Computed values

Task: estimate the DFT-r2SCAN result for an O atom (bonded to 2 In and 1 Ga; 3.28 Å from the defect) at interstitial H (charge +1; as a hydroxyl; nearest metals Zn at 2.4 Å, In at 2.6 Å, In at 2.9 Å, In at 3.1 Å and Ga at 3.2 Å) in amorphous InGaZnO4 of low density (5.24 g/cm³) (remark: not checked against measurements; a learned potential made the glass; without the cell's charged background, about 0.2 eV higher per unit of positive charge; with the core hole its sign may differ).
Answer: initial-state O 1s binding-energy shift (relative to its element's mean in the defect-free film) 0.77 eV and initial-state O 1s binding-energy shift (relative to the same atom without the defect) 0.20 eV